DFT results

With DFT (r2SCAN), we obtain for a vacancy–N defect pair (Va_Mo–N_i) in Al5Mo [R-3c] (remark: probably only metastable against splitting into two defects) a relaxation volume in a 192-site supercell of 4.2 Å³, a shortest defect–Al distance of 1.94 Å and an offset of the N atom from the centre of the vacant lattice site of 1.93 Å.